| Crystal | Symmetry | System | Theory | Remark | Volume [A^3/atom] |
|---|---|---|---|---|---|
| Mo3CrN4 | P-6m2 | -1.6% biaxial strain in the (0001) plane | DFT-PBEsol | - | 9 |
| ordered In₀.₂₅Ga₀.₂₅Al₀.₅N | P-6m2, No. 187 | at p = 8 GPa | r2SCAN+D3(BJ)-ATM+SOC | - | 11 |
| τ-AlMn | P4/mmm, No. 123 | - | PET-OMat-S (machine-learned potential) | - | 13 |
| N₂VW | R-3m, No. 166 | at p = 10 GPa | DFT-PBE | doubtful | 9 |